Calculated properties

WMoTe₄ (space group No. 187) / HSE06@PBE / calculated largest energy gap near the Fermi level 1.146 eV / calculated electronic gap between occupied and empty levels 1.146 eV